Simulation summary

According to DFT (PBE), Li13Si3 in C2/m has a density ρ of 1.19 g/cm3, an energy relative to the most stable decomposition products of 15 meV/atom, a cohesive energy Ec of 2.36 eV per atom and a total density of states (TDOS) at EF of 0.27 per eV per atom. According to r2SCAN meta-GGA, LiLuPb in P63mc has a density ρ of 9.57 g/cm3, an energy relative to the most stable decomposition products of 6 meV/atom, a cohesive energy Ec of 3.47 eV per atom and a total density of states (TDOS) at EF of 0.18 per eV per atom. According to r²SCAN+rVV10, TaVO4 in Pnc2 has a density ρ of 7.55 g/cm3 and a cohesive energy Ec of 7.09 eV per atom. At the r2SCAN meta-GGA level, CuNbS2 in P-3m1 shows a density ρ of 5.40 g/cm3, a cohesive energy Ec of 4.87 eV per atom and a total density of states (TDOS) at EF of 0.38 per eV per atom. At the vdW-DF-cx level, CuI in Pmm2 shows a density ρ of 6.07 g/cm3 and an energy relative to the most stable decomposition products of 115 meV/atom. Experimentally, CuI (F-43m) has a density of 5.62 g/cm³ (288 to 298 K). According to r²SCAN+U, ZnCo(SeO3)2 in P21 has a density ρ of 4.23 g/cm3 and an energy relative to the most stable decomposition products of 32 meV/atom. At the r2SCAN meta-GGA level, RbLuF4 in P4/mmm shows a density ρ of 5.91 g/cm3 and a cohesive energy Ec of 5.30 eV per atom. According to DFT (PBE), K2HgSn in Cmcm has a density ρ of 4.23 g/cm3 and a cohesive energy Ec of 1.54 eV per atom. According to r2SCAN meta-GGA, LuAl(BO3)2 in C2 has a density ρ of 5.42 g/cm3, an energy relative to the most stable decomposition products of 63 meV/atom and a cohesive energy Ec of 6.83 eV per atom. According to r2SCAN meta-GGA, Na5Fe4O8 in P-4 has a density ρ of 3.44 g/cm3, an energy relative to the most stable decomposition products of 111 meV/atom, a cohesive energy Ec of 4.36 eV per atom and a total density of states (TDOS) at EF of 0.59 per eV per atom. According to r2SCAN meta-GGA, NaCaRh2In2 in P21/m has a density ρ of 6.43 g/cm3, an energy relative to the most stable decomposition products of 91 meV/atom, a cohesive energy Ec of 3.53 eV per atom and a total density of states (TDOS) at EF of 0.36 per eV per atom. At the DFT (PBE) level, monoclinic ReO2 shows a density ρ of 10.99 g/cm3, an energy relative to the most stable decomposition products of 103 meV/atom, a cohesive energy Ec of 6.08 eV per atom and a total density of states (TDOS) at EF of 0.50 per eV per atom. Experiment gives it a density of 11.4 g/cm³ (distorted rutile). According to r2SCAN meta-GGA, Rb3AcV2O8 in P-3m1 has a density ρ of 4.39 g/cm3, an energy relative to the most stable decomposition products of 0 meV/atom and a cohesive energy Ec of 5.46 eV per atom. According to r2SCAN meta-GGA, ScHf3AuZn in P4mm has a density ρ of 11.67 g/cm3, a cohesive energy Ec of 5.01 eV per atom and a total density of states (TDOS) at EF of 0.53 per eV per atom. At the r2SCAN meta-GGA level, RbLi2YF6 in P21/m shows a density ρ of 4.04 g/cm3, an energy relative to the most stable decomposition products of 52 meV/atom and a cohesive energy Ec of 4.94 eV per atom. At the r2SCAN meta-GGA level, KAgAu2S2 in P-3m1 shows a density ρ of 6.20 g/cm3, an energy relative to the most stable decomposition products of 33 meV/atom and a cohesive energy Ec of 3.23 eV per atom. According to r2SCAN meta-GGA, Li12Ba4La in P-6m2 has a density ρ of 2.32 g/cm3, an energy relative to the most stable decomposition products of 74 meV/atom, a cohesive energy Ec of 1.75 eV per atom and a total density of states (TDOS) at EF of 0.77 per eV per atom. At the r2SCAN meta-GGA level, SrMoF6 in Fm-3m shows a density ρ of 2.96 g/cm3 and a cohesive energy Ec of 4.87 eV per atom. According to r²SCAN+U+rVV10, MnPt3O6 in Cmmm has a density ρ of 10.78 g/cm3 and an energy relative to the most stable decomposition products of -27 meV/atom. At the r2SCAN meta-GGA level, CaHfNi4Si4 in P4/mmm shows a density ρ of 6.62 g/cm3, an energy relative to the most stable decomposition products of 15 meV/atom, a cohesive energy Ec of 5.27 eV per atom and a total density of states (TDOS) at EF of 0.51 per eV per atom. According to r²SCAN+rVV10, K2CuNbSe4 in Fddd has a density ρ of 4.02 g/cm3 and a cohesive energy Ec of 4.03 eV per atom. At the r2SCAN meta-GGA level, Ba2AuAs in Fm-3m shows a density ρ of 7.14 g/cm3, an energy relative to the most stable decomposition products of 24 meV/atom and a cohesive energy Ec of 3.73 eV per atom. According to HSE06 hybrid DFT, Ba2AgAuAs2 in P-3m1 has a density ρ of 7.27 g/cm3 and an energy relative to the most stable decomposition products of 3 meV/atom. According to r2SCAN meta-GGA, CrO(OH)2 in P1 has a density ρ of 3.59 g/cm3, an energy relative to the most stable decomposition products of 88 meV/atom and a cohesive energy Ec of 4.31 eV per atom. According to r²SCAN+rVV10, Al3AsO6 in R3 has a density ρ of 4.01 g/cm3, an energy relative to the most stable decomposition products of 71 meV/atom and a cohesive energy Ec of 5.92 eV per atom. According to r²SCAN+U, almandine (Fe3Al2Si3O12) has a density ρ of 4.31 g/cm3 and an energy relative to the most stable decomposition products of -2 meV/atom. Experiment gives it a density of 4.318 g/cm³ (garnet, 298 K). At the DFT (PBE) level, ReIr in Pmma shows a density ρ of 21.58 g/cm3, an energy relative to the most stable decomposition products of -109 meV/atom, a cohesive energy Ec of 7.88 eV per atom and a total density of states (TDOS) at EF of 0.52 per eV per atom. At the r²SCAN+rVV10 level, anti-CdCl2-type Cs2O shows a density ρ of 4.89 g/cm3, an energy relative to the most stable decomposition products of -151 meV/atom and a cohesive energy Ec of 2.66 eV per atom. As measured, it has a density of 4.65 g/cm³ and a cohesive energy of 2.4995 eV per atom (hexagonal, 0 K). According to r2SCAN meta-GGA, Na2CuCoF6 in P21/c has a density ρ of 4.14 g/cm3 and an energy relative to the most stable decomposition products of 13 meV/atom. At the r²SCAN+rVV10 level, K2CuFeBr6 in P21/c shows a density ρ of 4.21 g/cm3, an energy relative to the most stable decomposition products of 25 meV/atom and a cohesive energy Ec of 3.12 eV per atom. At the DFT (PBE) level, CrF4 in P42/mnm shows a density ρ of 2.60 g/cm3, an energy relative to the most stable decomposition products of 6 meV/atom and a cohesive energy Ec of 4.17 eV per atom. When CrF4 (amorphous) is measured, the density is 2.89 g/cm³. At the DFT (PBE) level, Ti3Mo2C5 in R-3m shows a density ρ of 6.43 g/cm3, an energy relative to the most stable decomposition products of 30 meV/atom, a cohesive energy Ec of 7.30 eV per atom and a total density of states (TDOS) at EF of 0.28 per eV per atom.